Calculated properties

With r2SCAN+rVV10//rev-vdW-DF2, we obtain for CH3C(CH2)NH2 adsorbed on Co(0001) (remark: the same calculation in rev-vdW-DF2 missed its lab check on binding energies) a free energy of adsorption with harmonic vibrational contributions at 200 °C and 10 Pa of -0.24 eV, a free energy of adsorption with harmonic vibrational contributions at 300 °C and 10 Pa of 0.05 eV and a free energy of adsorption with harmonic vibrational contributions at 400 °C and 10 Pa of 0.34 eV.
With RPBE//rev-vdW-DF2, we obtain for CH3CH2CHCH2 adsorbed on Ru(10-15) (remark: the same calculation in rev-vdW-DF2 missed its lab check on binding energies) a free energy of adsorption with harmonic vibrational contributions at 200 °C and 10 Pa of 0.42 eV, a free energy of adsorption with harmonic vibrational contributions at 300 °C and 10 Pa of 0.69 eV and a free energy of adsorption with harmonic vibrational contributions at 400 °C and 10 Pa of 0.96 eV.
With RPBE//rev-vdW-DF2, we obtain for AlH(CH3)2 adsorbed on Al/Co-terminated CoAl(110) (remark: the same calculation in rev-vdW-DF2 missed its lab check on binding energies; some starts fell apart, so it may be short-lived) a free energy of adsorption with harmonic vibrational contributions at 200 °C and 10 Pa of -0.55 eV, a free energy of adsorption with harmonic vibrational contributions at 300 °C and 10 Pa of -0.30 eV and a free energy of adsorption with harmonic vibrational contributions at 400 °C and 10 Pa of -0.05 eV.
With r2SCAN+rVV10//rev-vdW-DF2, we obtain for adsorbed CH3C(O)NCH2 on Rh(111) (remark: the same calculation in rev-vdW-DF2 missed its lab check on binding energies; the slab's lower magnetic state isn't used) a free energy of adsorption with harmonic vibrational contributions at 200 °C and 10 Pa of -1.37 eV, a free energy of adsorption with harmonic vibrational contributions at 300 °C and 10 Pa of -1.07 eV and a free energy of adsorption with harmonic vibrational contributions at 400 °C and 10 Pa of -0.77 eV.
With optB88-vdW//rev-vdW-DF2, we obtain for CH3CH2CH2CH3 on Al/Ir-terminated IrAl(110) (remark: the same calculation in rev-vdW-DF2 missed its lab check on binding energies) a free energy of adsorption with harmonic vibrational contributions at 200 °C and 10 Pa of 0.62 eV, a free energy of adsorption with harmonic vibrational contributions at 300 °C and 10 Pa of 0.85 eV and a free energy of adsorption with harmonic vibrational contributions at 400 °C and 10 Pa of 1.07 eV.
Calculations on SiH3Cl on Ni/Si-terminated NiSi(111) with optB88-vdW//rev-vdW-DF2 (remark: the same calculation in rev-vdW-DF2 missed its lab check on binding energies) yield a free energy of adsorption with harmonic vibrational contributions at 200 °C and 10 Pa of 0.66 eV, a free energy of adsorption with harmonic vibrational contributions at 300 °C and 10 Pa of 0.87 eV and a free energy of adsorption with harmonic vibrational contributions at 400 °C and 10 Pa of 1.07 eV.
Calculations on SiCl2I2 on a C54 TiSi2(131) surface terminated by both Si and Ti atoms (indexed with a < b < c) with r2SCAN+rVV10//rev-vdW-DF2 (remark: the same calculation in rev-vdW-DF2 missed its lab check on binding energies; an adsorbate has partly split; some starts fell apart, so it may be short-lived) yield a free energy of adsorption with harmonic vibrational contributions at 200 °C and 10 Pa of -1.22 eV, a free energy of adsorption with harmonic vibrational contributions at 300 °C and 10 Pa of -0.96 eV and a free energy of adsorption with harmonic vibrational contributions at 400 °C and 10 Pa of -0.71 eV.
Calculations on adsorbed SiHF3 on Mo(111) with optB88-vdW//rev-vdW-DF2 (remark: the same calculation in rev-vdW-DF2 missed its lab check on binding energies; some starts fell apart, so it may be short-lived) yield a free energy of adsorption with harmonic vibrational contributions at 200 °C and 10 Pa of 0.72 eV, a free energy of adsorption with harmonic vibrational contributions at 300 °C and 10 Pa of 0.94 eV and a free energy of adsorption with harmonic vibrational contributions at 400 °C and 10 Pa of 1.15 eV.
With r2SCAN+rVV10//rev-vdW-DF2, we obtain for NbH3Cp2 adsorbed on Si-terminated NbSi2(10-12) (remark: the same calculation in rev-vdW-DF2 missed its lab check on binding energies) a free energy of adsorption with harmonic vibrational contributions at 200 °C and 10 Pa of -0.29 eV, a free energy of adsorption with harmonic vibrational contributions at 300 °C and 10 Pa of -0.02 eV and a free energy of adsorption with harmonic vibrational contributions at 400 °C and 10 Pa of 0.26 eV.
Calculations on RuI3* on mixed Ru/Si-terminated RuSi(110) (CsCl structure) with RPBE//rev-vdW-DF2 (remark: the same calculation in rev-vdW-DF2 missed its lab check on binding energies) yield a free energy of adsorption with harmonic vibrational contributions at 200 °C and 10 Pa of -1.83 eV, a free energy of adsorption with harmonic vibrational contributions at 300 °C and 10 Pa of -1.51 eV and a free energy of adsorption with harmonic vibrational contributions at 400 °C and 10 Pa of -1.20 eV.
Calculations on SiH3CH2CHCH2 adsorbed on Si-terminated IrSi(011) (axes b < a < c) with rev-vdW-DF2 (remark: this method missed its lab check on binding energies; a pose with a barely broken bond is lower; some starts fell apart, so it may be short-lived) yield a free energy of adsorption with harmonic vibrational contributions at 200 °C and 10 Pa of 0.17 eV, a free energy of adsorption with harmonic vibrational contributions at 300 °C and 10 Pa of 0.46 eV and a free energy of adsorption with harmonic vibrational contributions at 400 °C and 10 Pa of 0.74 eV.
With RPBE//rev-vdW-DF2, we obtain for adsorbed IrO2 on Ir(211) (remark: the same calculation in rev-vdW-DF2 missed its lab check on binding energies) a free energy of adsorption with harmonic vibrational contributions at 200 °C and 10 Pa of -2.53 eV, a free energy of adsorption with harmonic vibrational contributions at 300 °C and 10 Pa of -2.24 eV and a free energy of adsorption with harmonic vibrational contributions at 400 °C and 10 Pa of -1.95 eV.
With optB88-vdW//rev-vdW-DF2, we obtain for CO adsorbed on Si-terminated Mo3Si(110) (remark: the same calculation in rev-vdW-DF2 missed its lab check on binding energies) a free energy of adsorption with harmonic vibrational contributions at 200 °C and 10 Pa of -0.50 eV, a free energy of adsorption with harmonic vibrational contributions at 300 °C and 10 Pa of -0.27 eV and a free energy of adsorption with harmonic vibrational contributions at 400 °C and 10 Pa of -0.04 eV.
With RPBE//rev-vdW-DF2, we obtain for Al(CH3CH(CH2)CH3)Br2 adsorbed on Al/Sc-terminated Al3Sc(111) (remark: the same calculation in rev-vdW-DF2 missed its lab check on binding energies) a free energy of adsorption with harmonic vibrational contributions at 200 °C and 10 Pa of 0.62 eV, a free energy of adsorption with harmonic vibrational contributions at 300 °C and 10 Pa of 0.90 eV and a free energy of adsorption with harmonic vibrational contributions at 400 °C and 10 Pa of 1.18 eV.
With optB88-vdW//rev-vdW-DF2, we obtain for SiCl3N(C(CH3)(NCH3))(CH3) adsorbed on Co/Si-terminated CoSi(100) (remark: the same calculation in rev-vdW-DF2 missed its lab check on binding energies; a lower, chelated state may have been missed) a free energy of adsorption with harmonic vibrational contributions at 200 °C and 10 Pa of 0.16 eV, a free energy of adsorption with harmonic vibrational contributions at 300 °C and 10 Pa of 0.47 eV and a free energy of adsorption with harmonic vibrational contributions at 400 °C and 10 Pa of 0.78 eV.
With r2SCAN+rVV10//rev-vdW-DF2, we obtain for AlFI2 adsorbed on Al-terminated Al3Ti(110) (remark: the same calculation in rev-vdW-DF2 missed its lab check on binding energies) a free energy of adsorption with harmonic vibrational contributions at 200 °C and 10 Pa of -1.17 eV, a free energy of adsorption with harmonic vibrational contributions at 300 °C and 10 Pa of -0.90 eV and a free energy of adsorption with harmonic vibrational contributions at 400 °C and 10 Pa of -0.63 eV.
With rev-vdW-DF2, we obtain for SiH3N(CH3)2 adsorbed on the Si-terminated TaSi2(10-12) surface (remark: this method missed its lab check on binding energies; some starts fell apart, so it may be short-lived) a free energy of adsorption with harmonic vibrational contributions at 200 °C and 10 Pa of -0.19 eV, a free energy of adsorption with harmonic vibrational contributions at 300 °C and 10 Pa of 0.11 eV and a free energy of adsorption with harmonic vibrational contributions at 400 °C and 10 Pa of 0.41 eV.
With r2SCAN+rVV10//rev-vdW-DF2, we obtain for Al(Me-amd)I2 adsorbed on Al/Ni-terminated NiAl(110) (Me-amd: N,N'-dimethylacetamidinate) (remark: the same calculation in rev-vdW-DF2 missed its lab check on binding energies; some starts fell apart, so it may be short-lived) a free energy of adsorption with harmonic vibrational contributions at 200 °C and 10 Pa of -0.23 eV, a free energy of adsorption with harmonic vibrational contributions at 300 °C and 10 Pa of 0.11 eV and a free energy of adsorption with harmonic vibrational contributions at 400 °C and 10 Pa of 0.45 eV.
With r2SCAN+rVV10//rev-vdW-DF2, we obtain for AlI3 adsorbed on the Al-terminated Al3Ta(110) surface (remark: the same calculation in rev-vdW-DF2 missed its lab check on binding energies) a free energy of adsorption with harmonic vibrational contributions at 200 °C and 10 Pa of -1.40 eV, a free energy of adsorption with harmonic vibrational contributions at 300 °C and 10 Pa of -1.13 eV and a free energy of adsorption with harmonic vibrational contributions at 400 °C and 10 Pa of -0.87 eV.
With optB88-vdW//rev-vdW-DF2, we obtain for SiH3OCH(CH2N(CH3)2)(CH3) adsorbed on Cu(111) (remark: the same calculation in rev-vdW-DF2 missed its lab check on binding energies; some starts fell apart, so it may be short-lived) a free energy of adsorption with harmonic vibrational contributions at 200 °C and 10 Pa of 0.46 eV, a free energy of adsorption with harmonic vibrational contributions at 300 °C and 10 Pa of 0.71 eV and a free energy of adsorption with harmonic vibrational contributions at 400 °C and 10 Pa of 0.96 eV.
With optB88-vdW//rev-vdW-DF2, we obtain for adsorbed H2 on Sc–Si-terminated ScSi(010) (lattice constants ordered c < a < b) (remark: the same calculation in rev-vdW-DF2 missed its lab check on binding energies) a free energy of adsorption with harmonic vibrational contributions at 200 °C and 10 Pa of 0.66 eV, a free energy of adsorption with harmonic vibrational contributions at 300 °C and 10 Pa of 0.84 eV and a free energy of adsorption with harmonic vibrational contributions at 400 °C and 10 Pa of 1.01 eV.
Calculations on MoOBr2(ads) on hex. MoSi2(10-11) (Si-term.) with rev-vdW-DF2 (remark: this method missed its lab check on binding energies) yield a free energy of adsorption with harmonic vibrational contributions at 200 °C and 10 Pa of -2.93 eV, a free energy of adsorption with harmonic vibrational contributions at 300 °C and 10 Pa of -2.62 eV and a free energy of adsorption with harmonic vibrational contributions at 400 °C and 10 Pa of -2.32 eV.
With RPBE//rev-vdW-DF2, we obtain for HCN adsorbed on the Si-terminated CoSi2(111) surface (remark: the same calculation in rev-vdW-DF2 missed its lab check on binding energies) a free energy of adsorption with harmonic vibrational contributions at 200 °C and 10 Pa of 0.56 eV, a free energy of adsorption with harmonic vibrational contributions at 300 °C and 10 Pa of 0.82 eV and a free energy of adsorption with harmonic vibrational contributions at 400 °C and 10 Pa of 1.08 eV.
With rev-vdW-DF2, we obtain for NH3 adsorbed on Si-terminated ZrSi2(021) (axes c < a < b) (remark: this method missed its lab check on binding energies) a free energy of adsorption with harmonic vibrational contributions at 200 °C and 10 Pa of 0.22 eV, a free energy of adsorption with harmonic vibrational contributions at 300 °C and 10 Pa of 0.45 eV and a free energy of adsorption with harmonic vibrational contributions at 400 °C and 10 Pa of 0.68 eV.
Calculations on CH3OH adsorbed on Si-terminated tetragonal WSi2(112) with r2SCAN+rVV10//rev-vdW-DF2 (remark: the same calculation in rev-vdW-DF2 missed its lab check on binding energies) yield a free energy of adsorption with harmonic vibrational contributions at 200 °C and 10 Pa of 0.33 eV, a free energy of adsorption with harmonic vibrational contributions at 300 °C and 10 Pa of 0.56 eV and a free energy of adsorption with harmonic vibrational contributions at 400 °C and 10 Pa of 0.80 eV.
Calculations on CpH* on Ti5Si3(0001) (Si/Ti termination) with rev-vdW-DF2 (remark: this method missed its lab check on binding energies; the program warned about an electronic state) yield a free energy of adsorption with harmonic vibrational contributions at 200 °C and 10 Pa of -0.93 eV, a free energy of adsorption with harmonic vibrational contributions at 300 °C and 10 Pa of -0.66 eV and a free energy of adsorption with harmonic vibrational contributions at 400 °C and 10 Pa of -0.38 eV.
Calculations on Ni(CH2CHCH2)2 adsorbed on the Si-terminated NiSi2(111) surface with RPBE//rev-vdW-DF2 (remark: the same calculation in rev-vdW-DF2 missed its lab check on binding energies) yield a free energy of adsorption with harmonic vibrational contributions at 200 °C and 10 Pa of -0.11 eV, a free energy of adsorption with harmonic vibrational contributions at 300 °C and 10 Pa of 0.18 eV and a free energy of adsorption with harmonic vibrational contributions at 400 °C and 10 Pa of 0.46 eV.
With optB88-vdW//rev-vdW-DF2, we obtain for SiCl3CH3 adsorbed on the Si-terminated Mo5Si3(110) surface (remark: the same calculation in rev-vdW-DF2 missed its lab check on binding energies) a free energy of adsorption with harmonic vibrational contributions at 200 °C and 10 Pa of 0.68 eV, a free energy of adsorption with harmonic vibrational contributions at 300 °C and 10 Pa of 0.91 eV and a free energy of adsorption with harmonic vibrational contributions at 400 °C and 10 Pa of 1.15 eV.
Calculations on CuCl adsorbed on Al-terminated theta-CuAl2(001) with RPBE//rev-vdW-DF2 (remark: the same calculation in rev-vdW-DF2 missed its lab check on binding energies; some starts fell apart, so it may be short-lived) yield a free energy of adsorption with harmonic vibrational contributions at 200 °C and 10 Pa of -1.53 eV, a free energy of adsorption with harmonic vibrational contributions at 300 °C and 10 Pa of -1.29 eV and a free energy of adsorption with harmonic vibrational contributions at 400 °C and 10 Pa of -1.05 eV.
Calculations on adsorbed WOCl on W(110) with rev-vdW-DF2 (remark: this method missed its lab check on binding energies) yield a free energy of adsorption with harmonic vibrational contributions at 200 °C and 10 Pa of -5.15 eV, a free energy of adsorption with harmonic vibrational contributions at 300 °C and 10 Pa of -4.85 eV and a free energy of adsorption with harmonic vibrational contributions at 400 °C and 10 Pa of -4.55 eV.
With r2SCAN+rVV10//rev-vdW-DF2, we obtain for Rh(CH2CHCH2)3 on Si-terminated RhSi(011) (MnP prototype, axes b < a < c) (remark: the same calculation in rev-vdW-DF2 missed its lab check on binding energies) a free energy of adsorption with harmonic vibrational contributions at 200 °C and 10 Pa of -0.14 eV, a free energy of adsorption with harmonic vibrational contributions at 300 °C and 10 Pa of 0.15 eV and a free energy of adsorption with harmonic vibrational contributions at 400 °C and 10 Pa of 0.43 eV.
Calculations on adsorbed BHCl2 on Ni(111) with r2SCAN+rVV10//rev-vdW-DF2 (remark: the same calculation in rev-vdW-DF2 missed its lab check on binding energies) yield a free energy of adsorption with harmonic vibrational contributions at 200 °C and 10 Pa of -0.66 eV, a free energy of adsorption with harmonic vibrational contributions at 300 °C and 10 Pa of -0.40 eV and a free energy of adsorption with harmonic vibrational contributions at 400 °C and 10 Pa of -0.15 eV.